First-principles data

C<sub>8</sub>H<sub>9</sub>NSe (P-1), biaxially strained by +1.5% in the (001) plane, cell otherwise fixed
functional: rVV10
mean electron mass: 1.46 m_e

ilmenite-type MgGeO<sub>3</sub> (R-3), [1-100] axis strained uniaxially by -1%
functional: AM05
mean electron mass: 0.33 m_e

Ga3N2P (R32)
functional: HSE12s
mean electron mass: 0.27 m_e

ordered Rb<sub>0.4</sub>Na<sub>0.6</sub>Br (C2/m), uniaxial [001] strain of +1%, laterally clamped
functional: DFT (PBEsol)
mean electron mass: 0.34 m_e